DFT results

According to r2SCAN+rVV10, orthorhombic SnRbBr$_{3}$ (space group Pnma) has an atomic volume of 35.7 Å^3/atom.